Computed values

With HSE06, we obtain for delta-AuSn in P63/mmc (+2% uniaxial strain along [1-100]) (remark: doubtful: the k-mesh, or the interpolation on it, may be too coarse; without LO-TO splitting) a highest optical phonon frequency at Γ of 155 cm⁻¹. With r²SCAN, we obtain for L12 GaFe3 in Pm-3m (+4.5% shear strain between [001] and [110]) (remark: without LO-TO splitting) a highest optical phonon frequency at Γ of 314 cm⁻¹. With PBEsol, we obtain for NiCuMoTi3 in I4/mmm (-1% biaxial strain in the (110) plane) (remark: without LO-TO splitting) a highest optical phonon frequency at Γ of 299 cm⁻¹. With HSE06, we obtain for Ni7Li in Fm-3m (on the lattice of PtNi7) (remark: without LO-TO splitting) a highest optical phonon frequency at Γ of 387 cm⁻¹. Calculations on Ag2B2TeS2Se in C2 (+1.2% biaxial strain in the (001) plane) with r²SCAN (remark: without LO-TO splitting) yield a highest optical phonon frequency at Γ of 650 cm⁻¹. Calculations on Zn2MnBa2Sb2O2 in I4/mmm with r²SCAN (remark: without LO-TO splitting) yield a highest optical phonon frequency at Γ of 345 cm⁻¹. With r²SCAN, we obtain for ScRb3Br6 in R-3 (remark: without LO-TO splitting) a highest optical phonon frequency at Γ of 231 cm⁻¹. With LDA, we obtain for TaKF6 in Fm-3m (remark: without LO-TO splitting) a highest optical phonon frequency at Γ of 714 cm⁻¹. With HSE06+D3, we obtain for Kr in Pm-3n (remark: without LO-TO splitting) a highest optical phonon frequency at Γ of 55 cm⁻¹. Calculations on Co2N in Pnnm (+0.8% biaxial strain in the (001) plane) with PET-OMAD-S (machine-learned potential) (remark: without LO-TO splitting) yield a highest optical phonon frequency at Γ of 631 cm⁻¹. With r2SCAN+rVV10, we obtain for Ge3S2SeTe3 in R3 (remark: without LO-TO splitting) a highest optical phonon frequency at Γ of 328 cm⁻¹. Calculations on NaGeNO in Pmmn with HSE06 (remark: without LO-TO splitting) yield a highest optical phonon frequency at Γ of 713 cm⁻¹. With MACE-MPA-0 (machine-learned potential), we obtain for Pb3Si5 in R3m (remark: without LO-TO splitting) a highest optical phonon frequency at Γ of 410 cm⁻¹. Calculations on Sn2AlGaRh4 in Pmmm with PBEsol (remark: without LO-TO splitting) yield a highest optical phonon frequency at Γ of 278 cm⁻¹. With r²SCAN, we obtain for Ni2FeTe4 in C2/m (+3% biaxial strain in the (001) plane) (remark: without LO-TO splitting) a highest optical phonon frequency at Γ of 200 cm⁻¹. Calculations on AgLaZnCa in P4mm with PET-OMat-S (machine-learned potential) (remark: without LO-TO splitting) yield a highest optical phonon frequency at Γ of 158 cm⁻¹. Calculations on ZnCd2SeTe2 in I-4m2 (+2.4% shear strain between [001] and [100]) with r²SCAN (remark: without LO-TO splitting) yield a highest optical phonon frequency at Γ of 185 cm⁻¹. Calculations on MnCrNb2 in Fm-3m (+2% uniaxial strain along [001], other dimensions held) with HSE06 (remark: without LO-TO splitting) yield a highest optical phonon frequency at Γ of 275 cm⁻¹. Calculations on Pb2BeSSe2 in P-3m1 with MACE-MPA-0 (machine-learned potential) (remark: without LO-TO splitting) yield a highest optical phonon frequency at Γ of 292 cm⁻¹. With HSE06, we obtain for LiSi2As3 in Imm2 (remark: without LO-TO splitting) a highest optical phonon frequency at Γ of 431 cm⁻¹. Calculations on YP5 in P21/m (+0.8% uniaxial strain along [010]) with HSE06 (remark: without LO-TO splitting) yield a highest optical phonon frequency at Γ of 519 cm⁻¹. With PET-MAD-S 1.6+D3(BJ) (machine-learned potential), we obtain for Be2MgF6 in P-31m (remark: without LO-TO splitting) a highest optical phonon frequency at Γ of 633 cm⁻¹. Calculations on Al2Ga2AsSb3 in R3m (on the lattice of Ga2Al2PSb3) with PBEsol (remark: without LO-TO splitting) yield a highest optical phonon frequency at Γ of 362 cm⁻¹. With PBEsol, we obtain for TaLuN2O in Pmc21 (remark: without LO-TO splitting) a highest optical phonon frequency at Γ of 915 cm⁻¹. With GAM, we obtain for OsBaAsO6 in P312 (remark: not the ground state; without LO-TO splitting) a highest optical phonon frequency at Γ of 682 cm⁻¹. With r²SCAN, we obtain for SnV2 in I4/mmm (+2% biaxial strain in the (100) plane) (remark: without LO-TO splitting) a highest optical phonon frequency at Γ of 287 cm⁻¹. With PET-OMat-S (machine-learned potential), we obtain for MoBaF6 in R-3 (remark: doubtful; without LO-TO splitting) a highest optical phonon frequency at Γ of 608 cm⁻¹. Calculations on CdBa3N2O in P4/mmm with HSE06 (remark: without LO-TO splitting) yield a highest optical phonon frequency at Γ of 565 cm⁻¹. With r²SCAN, we obtain for Ag2In in Cmcm (+1.5% biaxial strain in the (001) plane, other dimensions held) (remark: doubtful: the k-mesh, or the interpolation on it, may be too coarse; without LO-TO splitting) a highest optical phonon frequency at Γ of 151 cm⁻¹. Calculations on ordered Si0.5Ge0.125Sn0.375 in Cmm2 (+4.5% biaxial strain in the (001) plane) with PET-MAD-S 1.6 (machine-learned potential) (remark: without LO-TO splitting) yield a highest optical phonon frequency at Γ of 391 cm⁻¹. Calculations on BaAl2O4 in P6322 (-0.75% uniaxial strain along [1-100]) with r²SCAN (remark: without LO-TO splitting) yield a highest optical phonon frequency at Γ of 969 cm⁻¹. With r²SCAN, we obtain for ZrAlC2 in P4/mmm (remark: without LO-TO splitting) a highest optical phonon frequency at Γ of 668 cm⁻¹.